Calculated properties

| Crystal | Symmetry | Theory | Volume [A^3/atom] |
|---|---|---|---|
| CoBi$_{2}$GeO$_{6}$ | R3, No. 146 | LDA | 11.5 |
| HfNbCN | C2 | PBEsol | 11.3 |
| GeTiO3 | Pm-3m | revPBE | 11.9 |
| Ga$_{2}$S$_{2}$Se | P$\bar{3}$m1, No. 164 | rVV10 | 23.5 |